Within harmonic transition-state theory on r2SCAN+rVV10//rev-vdW-DF2, the CH3CH(CH3)NC(CH3)NC(CH2)CH3* fragmentation step giving CH3CH(CH3)NC(CH3)N* + CH3CCH2* on a θ-CuAl2(001) slab terminated by Al (remark: the same calculation in rev-vdW-DF2 missed its lab check on barriers) is found to have a base-10 logarithm of the forward reaction rate constant in s⁻¹ at 200 °C of 3.4, a base-10 logarithm of the forward reaction rate constant in s⁻¹ at 300 °C of 5.3, a base-10 logarithm of the forward reaction rate constant in s⁻¹ at 400 °C of 6.6 and a log₁₀(k_−1/s⁻¹), reverse step, per site with θ = 1 for each reacting adsorbate, T = 300 °C of -7.6.

Within RPBE//r2SCAN+rVV10, the reaction BH2* → BH* + H* (decomposition of an adsorbed fragment; the group's H moves to a surface Ge atom that is three or more bonds from its site, and its B atom bonds to a surface Ge atom that is bonded to its site) at the two atoms of one dimer (Ge-BH2 and Ge-H) on otherwise clean Ge(001)-2×1, strained by +1.5% in its plane (2.64 nm² cell) (remark: r2SCAN+rVV10 missed its lab check on barriers; the surface rearranged as it relaxed) is found to have an activation energy barrier (Ea) of 1.71 eV and a ΔE‡_rev of 1.08 eV.

Within r2SCAN+rVV10, a slab model of the orthorhombic Pca21 ZrO2 (011) surface (free-standing, 8 cation layers) (polar axis c, at -1.5% biaxial strain, with 1 × (OH⁻ added on the positive face and H⁺ added on the negative face) per 37 Å² cell) (remark: not checked against measurements) is found to have an interplanar spacing of cation planes 1 and 2, indexed from the surface the polarization points toward of 1.424 Å, an interplanar spacing of cation planes 2 and 3, indexed from the surface the polarization points toward of 2.005 Å, an interplanar spacing of cation planes 3 and 4, indexed from the surface the polarization points toward of 1.766 Å, an interplanar spacing of cation planes 4 and 5, indexed from the surface the polarization points toward of 1.859 Å, an interplanar spacing of cation planes 5 and 6, indexed from the surface the polarization points toward of 1.784 Å and an interplanar spacing of cation planes 6 and 7, indexed from the surface the polarization points toward of 1.893 Å.

Within DFT-r2SCAN, Co_Os in Os in P6_3/mmc is found to have a Bader charge on Co of 0.28 e, an atomic magnetic moment of cobalt of 1.26 Bohr magnetons, a relaxation volume of -2.8 Å³ and a d_min(Co-Os) of 2.66 Å.

Within DFT-PBEsol, RbAgF3 in I4/mcm (r2SCAN structure) is found to have a vF (Fermi-surface average) of 4.61 ×10⁵ m/s.

Within ωB97M-V//r2SCAN+rVV10, the reaction Al* + 3 F* + CO(g) → Al vacancy + AlF3(CO)(g) at a top Al atom (originally bonded to 5 F) on α-AlF3(01-12) at its fivefold site (1.92 nm² cell) (remark: not checked against measurements) is found to have a ΔE_rxn per atom removed (overall reaction) of 4.84 eV.

Within ωB97M-V//r2SCAN+rVV10, the reaction Hf(NMe2)4 → HfC8H24N4(H2)* (in which the surface's O-H bond parts, with what it took from the surface in brackets; Hf(NMe2)4 = tetrakis(dimethylamido)hafnium) at a full inhibitor layer of trimethoxy(propyl)silane (bound by Si(nPr)(OMe)3 + H* → SiC5H13O2* + CH4O; 1.6 per nm²) on amorphous Ta2O5 surface with an OH density of 4.7 nm⁻² (1.27 nm² cell) (remark: not checked against measurements; one patch of a glass that a learned potential made; the slab has a lower form) is found to have a ΔE, separated reactants → adsorbed products of -1.24 eV.

An O atom (bonded to 3 Ga; 2.73 Å from the defect) at an O vacancy holding one H (charge +1; as H on metal; the missing O was bonded to 3 Ga; nearest metals Ga at 1.8 Å, Ga at 2.0 Å, Ga at 2.0 Å, Zn at 3.2 Å and Ga at 3.4 Å) in amorphous gallium zinc oxide with an atomic Ga:Zn ratio of 5:1 was studied in LAK on r2SCAN geometries (remark: such values missed their lab check; a learned potential made the glass; includes a lasting rearrangement of the glass), where its ¹⁷O quadrupolar coupling constant C_Q equals 5.42 MHz.

Within transition-state theory on rev-vdW-DF2//r2SCAN+rVV10, the reaction AsH2C(CH3)3(g) → AsHC(CH3)3* + H* (dissociative adsorption) at two neighbouring rebonded atoms at a step's foot (bare Si and bare Si) on clean, stepped (001) surface of silicon (2×1, SB steps, rebonded edge) (4.73 nm² cell) (remark: r2SCAN+rVV10 missed its lab check on barriers; other bonds change too; the steps were kept buckled, though a level form with spins is lower in some methods) is found to have a common logarithm of the rate constant in s⁻¹ for the adsorbed reactant to cross the barrier at 400 °C of 11.7, a common logarithm of the rate constant in s⁻¹ for the adsorbed reactant to cross the barrier at 600 °C of 11.9, a common logarithm of the rate constant in s⁻¹ for the adsorbed reactant to cross the barrier at 800 °C of 12.1 and a common logarithm of the rate constant in s⁻¹ for the adsorbed reactant to cross the barrier at 1000 °C of 12.2.

F_O in m-HfO2 (charge 0, spin 1/2, on the O site with 3 Hf at a mean 2.08 Å, about C1 symmetry, nucleus: Hf with 6 O at 2.07 to 2.27 Å and 1 F at 2.21 Å, with the most spin) was studied in DD-PBE0 on HSE06 geometries (remark: hardly checked against measurements for such a metal; the orbital term is left out, and may be large; the isotropic part lacks core polarization), where its isotropic component of the ¹⁷⁷Hf hyperfine tensor equals -9.84 MHz and its dipolar ¹⁷⁷Hf hyperfine coupling constant T (A∥ = a_iso + 2T) equals 7.38 MHz.

the dissociation of Ni(CO)4* into Ni(CO)3* and CO* on the Ni/Si-terminated NiSi(111) surface precovered with 2.6 Si atoms per nm² (1.16 nm² cell) was studied in harmonic transition-state theory on RPBE//rev-vdW-DF2 (remark: only an estimate, as no saddle converged; may be too fast, as any rise to the separated fragments isn't counted), where its common logarithm of the reaction probability per molecule striking the surface from the gas at 300 °C equals -16.2.

Within r2SCAN+rVV10, AlMe3 adsorbed on bare C54-TiSi2(001) (coverage 0.64 per nm², intact) (remark: the thin slab distorts; the surface is metastable, as it has a lower form; a bond of the surface opens) is found to have a substrate deformation energy E_def,sub of 0.68 eV, a molecular deformation energy on adsorption of 1.86 eV, an interaction energy between the deformed adsorbate and the deformed surface of -4.49 eV and an adsorption energy contribution from nonlocal vdW correlation of -0.48 eV.

Within r2SCAN+rVV10, t-BaTiO3(001) (space group P4mm) between Ir-terminated IrAl(001) electrodes in short circuit (17 cation planes thick, ending in BaO, CsCl-type IrAl strained to fit the film, abrupt single-domain model, planes counted from the interface that the polarization points away from) (remark: not checked against measurements; the electrode is strained by up to 6.2%) is found to have an out-of-plane polar cation–anion displacement δz in cation plane 7 of 0.17 Å, an out-of-plane polar cation–anion displacement δz in cation plane 8 of 0.17 Å, an out-of-plane polar cation–anion displacement δz in cation plane 9 of 0.17 Å, an out-of-plane polar cation–anion displacement δz in cation plane 10 of 0.17 Å, an out-of-plane polar cation–anion displacement δz in cation plane 11 of 0.17 Å and an out-of-plane polar cation–anion displacement δz in cation plane 12 of 0.17 Å.

Within transition-state theory on PBEsol, a single Rh adatom at a B-type step on Rh(111) with Ru in every other edge site (remark: the same calculation in r2SCAN+rVV10 missed its lab check on barriers; the added element's arrangement is assumed; the prefactor is assumed, and may be tenfold off) is found to have a per-path rate constant for interlayer exchange down the step at 25 °C of 680000 s⁻¹, a per-path rate constant for interlayer exchange down the step at 100 °C of 1.4e+07 s⁻¹, a per-path rate constant for interlayer exchange down the step at 250 °C of 4.4e+08 s⁻¹ and a per-path rate constant for interlayer exchange down the step at 400 °C of 3e+09 s⁻¹.

Within a collision-limit estimate on r2SCAN-D4//PBE0-D3(BJ), the gas-phase reaction Sc(guan)3 → Sc(guan)2 + guan (guan: N,N'-diisopropyl-2-dimethylamidoguanidinato) (remark: not checked against measurements; the functionals disagree widely) is found to have an upper limit of log10 k∞ (k∞ in s⁻¹) at 200 °C of -23.9, an upper limit of log10 k∞ (k∞ in s⁻¹) at 300 °C of -15.6 and an upper limit of log10 k∞ (k∞ in s⁻¹) at 400 °C of -9.8.

A C atom (in C4H11N2, which has no bond to the surface; bonded to 3 H and N; one of 2 alike) of reacted N,N'-dimethylacetamidine (turned into C4H11N2 (with H from the slab, with no bond to the surface)) on α-cristobalite SiO2(101) surface with 4.9 single silanol groups per nm² (coverage 0.61 per nm²) was studied in r2SCAN ΔSCF on r2SCAN+rVV10 geometries (remark: not checked against measurements; other products may be lower), where its core-level C 1s binding-energy shift (relative to C bonded to 3 H and N in gaseous HMe-amd, 1.45 Å from its heavy neighbour) equals 0.61 eV, its initial-state part of the C 1s shift (relative to C bonded to 3 H and N in gaseous HMe-amd, 1.45 Å from its heavy neighbour) equals 1.41 eV and its final-state (screening) part of the C 1s shift (relative to C bonded to 3 H and N in gaseous HMe-amd, 1.45 Å from its heavy neighbour) equals -0.80 eV.

The reaction Se-Se + HF → Se-F + H-Se of one molecule with one Se-Se bond in GeSe2 in non-crystalline form (at one 2.31 Å bond picked as typical, with the attacked Se bonded to 1 Se and 1 Ge, and the leaving Se to 1 Se and 1 Ge at an angle of 100° to the bond) was studied in rev-vdW-DF2 on r2SCAN+rVV10 geometries (remark: not checked against measurements; a learned potential made the glass), where its initial-state energy (molecule next to the bond) referenced to the free gas and the bare glass equals -0.38 eV.

gaseous Ni(dmap)2 (name: bis(1-dimethylamino-2-propoxo)nickel) was studied in ωB97M-V//ωB97X-D3(BJ), where its Ni 3d AO contribution to the excess-electron MO (optimized anion) equals 90 %, its O 2p AO contribution to the excess-electron MO (optimized anion) equals 8 % and its root-mean-square radius of the excess electron's orbital at the optimized anion geometry equals 1.0 Å.

a two-atom system of uncharged Si and Ba in free space (lowest electronic state found, spin-unrestricted) was studied in scalar-relativistic CCSD(T) (remark: unlike r2SCAN's), where its net number of unpaired spins at a separation of 0.6 Å equals 4 and its net number of unpaired spins at a separation of 2.4 Å equals 0.00.

Within LAK on r2SCAN geometries, a Ga atom (bonded to 4 O; 2.49 Å from the defect) at interstitial H (charge -1; as a hydroxyl; nearest metals Zn at 2.5 Å, Ga at 2.5 Å, In at 2.7 Å, Ga at 2.8 Å and Ga at 2.8 Å) in In-Ga-Zn oxide (amorphous, 2:2:1 metal atomic ratio) (remark: such values missed their lab check; a learned potential made the glass; metals trap two of the electrons, and in HSE06 such forms are almost never as stable as charge +1) is found to have a ⁷¹Ga quadrupolar coupling constant C_Q of -13.8 MHz.

Within optB86b-vdW on r2SCAN geometries, Si_Cu in Cu in Fm-3m (remark: not checked against measurements) is found to have a solution energy of Si relative to bulk Si of -0.18 eV.

Within optB88-vdW//rev-vdW-DF2, the reaction C2H5* + O* → CH3CH* + OH* on the Co(0001) surface (remark: the same calculation in rev-vdW-DF2 missed its lab check) is found to have an energy barrier measured from the isolated adsorbed reactants of 1.19 eV.

The reaction Si-CH3 + H2 → Si-H + CH4 of one molecule with one Si-CH3 bond in Si36N22C28H54 model of a-SiCN:H at 39 at% H (at one 1.86 Å bond picked for a low transition state, with the attacked Si bonded to 3 N and 1 C, and the leaving C to 3 H and 1 Si at angles of 109°, 112° and 113° to the bond) was studied in rev-vdW-DF2 on r2SCAN+rVV10 geometries (remark: barely checked against measurements; the glass is a bond-switching model; other bonds change too; probably about 0.2 eV too low, to judge by coupled cluster on molecules), where its transition-state energy relative to the gas-phase molecule and pristine glass equals 2.54 eV and its ETS − E(lowest state of the molecule beside the bond) equals 2.66 eV.

Within transition-state theory on HSE06-D3(BJ)//r2SCAN+rVV10, (cyclopentadienyl)tris(dimethylamido)hafnium adsorbed on a full inhibitor layer of benzotriazole (bound by benzotriazole + NH2* → C6H4N3* + NH3; 3.4 per nm²), less one molecule per cell, on amorphous Si3N4 with 4.3 NH2 and 4.3 NH per nm² (1.16 nm² cell) (remark: not checked against measurements; one patch of a glass that a learned potential made; the slab has a lower form; with estimated vibrations) is found to have a molecular desorption activation energy from the local Arrhenius slope at 250 °C of 0.90 eV, a log10(k_des/s⁻¹) for molecular desorption at 150 °C of 8.4, a log10(k_des/s⁻¹) for molecular desorption at 250 °C of 10.4 and a log10(k_des/s⁻¹) for molecular desorption at 350 °C of 11.8.

Within DFT-r2SCAN, Mn_Ga in wurtzite GaN is found to have a local magnetic moment on the Mn atom in charge state 0, within its PAW sphere of 3.63 Bohr magnetons and a local magnetic moment on the Mn atom in charge state -1, within its PAW sphere of 4.28 Bohr magnetons.

Within DFT-r2SCAN, an In atom (bonded to 5 O at 2.01 to 2.27 Å) in In-Ga-Zn oxide (amorphous, 2:1:1 metal atomic ratio) (defect-free, quenched sample 5) (remark: such values missed their lab check, which had only other elements; a learned potential made the glass) is found to have a ¹¹⁵In NMR quadrupolar coupling parameter C_Q of -309 MHz and a quadrupole asymmetry parameter η of 0.39.

Within DFT-r2SCAN, a free-standing [001] NW (diameter 1.03 nm) of WSi2 in I4/mmm (48 atoms per repeat, as W16Si32) is found to have a mean relative bond-length change Δd/d0 on relaxing the ideal bulk-truncated structure of -1.1 % and a max. NW cross-sectional width (nucleus to nucleus) of 9.6 Å.

the aqueous conversion of [Hf(C2O4)(OH)2(H2O)3] (pentagonal bipyramidal, singlet, ligand bound by 2 carboxyl O) to [Hf(C2O4)(OH)2(H2O)2] (octahedral, singlet, ligand bound by 2 carboxyl O) (balanced by liquid water; ligand, in any protonation state: oxalate) was studied in LC-ωPBE-D3(BJ)/SMD//B3LYP-D4 with no outer waters (remark: not checked against measurements), where its ΔG° at 25 °C equals -6.0 kJ mol⁻¹.

Within r2SCAN+rVV10, polar orthorhombic (Pca21) HfO2 with La on 12.5% of the cation sites and compensating vacancies on 3.12% of the O sites ((001) film at -2% biaxial strain, one quasi-random Hf28La4O62 cell, single domain, axis 1 the long one and 3 along the polarization as counted from fluorite) (remark: not checked against measurements; the polar phase is strongly distorted) is found to have a stress-form piezoelectric constant (e33) of 0.11 C m⁻², a stress-form piezoelectric constant (e31) of 0.49 C m⁻², a stress-form piezoelectric constant (e32) of -0.96 C m⁻², a stress-form piezoelectric constant (e15) of 0.52 C m⁻² and a stress-form piezoelectric constant (e24) of 1.04 C m⁻².

Within rev-vdW-DF2, surface fragment Al(Me-amd)I2 on the Al/Ni-terminated (110) face of NiAl (Me-amd: N,N'-dimethylacetamidinate) (remark: this method missed its lab check; some starts fell apart, so it may be short-lived) is found to have a chemisorption or physisorption energy (negative if bound) of -1.76 eV and a ΔEf (vs. Al(s), CH4(g), NH3(g), HI(g), H2(g)) of -0.57 eV.

Ga2O3 in C2/m (β-gallia-type structure, axes b < c < a, β = 104°, in biaxial tension in (001), equal strains in the plane, free along its normal) was studied in DFT-PBEsol (remark: past the first instability in r2SCAN), where its average biaxial true stress at 6% equibiaxial strain equals 17.9 GPa, its average biaxial true stress at 8% equibiaxial strain equals 22.5 GPa, its average biaxial true stress at 10% equibiaxial strain equals 25.8 GPa, its average biaxial true stress at 10.5% equibiaxial strain equals 26.0 GPa, its average biaxial true stress at 11% equibiaxial strain equals 25.9 GPa and its average biaxial true stress at 11.5% equibiaxial strain equals 25.1 GPa.

the aqueous cleavage of the Si-C bond of SiF-CH2 at a corner of the cage Si4(CH2)6, whose other corners bear H (a cluster model of SiC) by OH⁻ (3 further explicit waters, etchant at 1 mol/L, associative path) was studied in PBE0-D3(BJ)/SMD//B3LYP-D4 (remark: this method missed its lab check), where its ΔG‡(25 °C, largest rise from reactants or any earlier minimum) equals 124.5 kJ mol⁻¹ and its base-10 logarithm of the per-bond Eyring rate in s⁻¹ at 25 °C and an etchant concentration of 1 mol L⁻¹ equals -9.0.